Relaxed structures from a DFT study of the gas-phase insertion ScCp2Cl + SiF2 → Sc(SiClF2)Cp2

They can include metastable forms and fragments. Learned potentials proposed many of the starting structures.

A free molecule (10 C, 1 Cl, 2 F, 10 H, 1 Sc and 1 Si atoms, singlet), relaxed in ωB97X-D3(BJ):
25
pbc="F F F"
Sc -0.053 0.18 0.08
C 2.283 0.358 0.726
H 2.901 1.147 0.294
C 1.535 0.445 1.928
H 1.458 1.32 2.573
C 0.875 -0.791 2.128
H 0.239 -1.045 2.975
C 1.224 -1.65 1.05
H 0.875 -2.674 0.909
C 2.104 -0.946 0.196
H 2.552 -1.33 -0.72
C -1.718 0.687 -1.651
H -2.663 1.152 -1.37
C -1.465 -0.708 -1.724
H -2.185 -1.497 -1.504
C -0.116 -0.891 -2.105
H 0.386 -1.848 -2.242
C 0.47 0.394 -2.273
H 1.499 0.596 -2.572
C -0.525 1.365 -2
H -0.391 2.447 -2.022
F -2.261 0.185 3.215
Si -2.175 0.258 1.611
F -3.692 0.603 1.207
Cl -1.157 2.244 1.294

The reactants' complex (10 C, 1 Cl, 2 F, 10 H, 1 Sc and 1 Si atoms, singlet), relaxed in ωB97X-D3(BJ):
25
pbc="F F F"
Sc -0.128 -0.049 -0.222
C -0.872 -2.366 0.094
H -1.926 -2.596 -0.062
C -0.283 -1.942 1.309
H -0.797 -1.821 2.263
C 1.099 -1.715 1.069
H 1.831 -1.384 1.805
C 1.354 -1.989 -0.295
H 2.314 -1.885 -0.802
C 0.135 -2.388 -0.899
H -0.011 -2.632 -1.952
C -1.146 1.633 1.216
H -2.176 1.487 1.545
C 0.015 1.177 1.882
H 0.041 0.624 2.82
C 1.142 1.547 1.102
H 2.185 1.338 1.341
C 0.671 2.261 -0.03
H 1.282 2.664 -0.838
C -0.738 2.31 0.035
H -1.394 2.754 -0.712
Cl -2.142 0.014 -1.793
F -0.616 2.14 -3.219
Si -0.523 0.533 -3.449
F 0.684 0.284 -2.206
